Simulation summary

Task: estimate the the study of adsorption in HSE06 (starting from r2SCAN's structures) result for the (100) surface of TiNi2Cu (space group Pmmn) (slab: large).
Answer: N adsorption energy (HSE06) -0.98 eV, O adsorption energy (HSE06) -1.05 eV and HSE06 adsorption energy of N relative to that of O 0.075 eV

Task: estimate the r2SCAN meta-GGA result for ZnGaAsS (space group R3m).
Answer: magnetization M 0.00 μB per atom

Task: estimate the r2SCAN meta-GGA result for Ac2CdTl (space group Fm-3m).
Answer: theoretical bandgap energy 0.00 eV

Task: estimate the r2SCAN meta-GGA result for KSi3As3 (space group Pbam).
Answer: G-modulus 21 GPa and modulus of elasticity 51 GPa

Q: What does r2SCANh give for CaMg3Zn12Se16 (space group I-4m2)?
A: The theoretical bandgap energy is 2.73 eV.

Task: estimate the r2SCAN meta-GGA result for a (111)-oriented Zr3BiN surface (space group Pm-3m) (remark: perhaps lowered by a distortion).
Answer: surface energy σ 1.09 J m-2

Q: What does r2SCAN meta-GGA give for SrMnSi2 (space group Cmcm)?
A: The magnetization M is 0.00 μB per atom.

Q: What does r2SCAN meta-GGA give for a (120)-oriented Nb6Mo5Os surface (space group Immm)?
A: The E_vac − EF is 3.90 eV.

Task: estimate the r2SCAN+rVV10 result for ThMoSi2 (space group Pnma).
Answer: density ρ 8.41 g/cm^3, energy relative to competing phases -24 meV atom⁻¹, E_coh per atom 6.11 eV atom⁻¹ and DOS at the Fermi level 0.40 per eV per atom

Task: estimate the r2SCAN+rVV10 result for a (100) slab of Zn2O(SO4) (space group C2/m).
Answer: ionization potential (IP) 7.39 eV

Task: estimate the r2SCAN+rVV10 result for a (401)-oriented AgZn3InS5 surface (space group C2221) (remark: perhaps lowered by a distortion).
Answer: surface energy σ 0.65 J m-2

Task: estimate the r2SCAN meta-GGA result for Mg2CrIr5B2 (space group P4/mbm).
Answer: mean atomic volume 12.9 Å^3/atom